First-principles data

Formula; Symmetry; Case; Theory; Remark; Result
O4SiSn; Cmmm; neutral Sn on the Si site, 24-atom supercell at +1.5% (010) epitaxial strain ({110} in tetragonal indexing), pure-element chemical potentials; PBEsol; doubtful; defect formation energy 2.7 eV
Nb2As3P; -; (010) film, about 8 Å thick (on the ordered crystal's own axes), with Si for the outermost As; PBEsol; -; work function 4.3 eV
Bi4GeSnTe8; Cm; sheet, thickness 1 layer; HSE06@PBE; -; calculated band gap 0.5 eV
zinc-blende AlAs; F-43m; (110) surface, 4.0 Å film; vdW-DF; -; surface energy 0.6 J/m2